Computed values

We ran r2SCAN+rVV10 on PtHfLi2Sb2 (P-4m2) and found that its average volume per atom is 20.7 Å^3/atom. We ran DFT-r2SCAN on GaBa2SbO6 (Fm-3m) and found that its average volume per atom is 13.1 Å^3/atom. We ran r2SCAN+rVV10 on ordered InGa0.5Al0.5O3 (P-6m2) and found that its average volume per atom is 11.1 Å^3/atom. We ran DFT-r2SCAN on AlRe2MoSi (I4mm) and found that its average volume per atom is 14.1 Å^3/atom.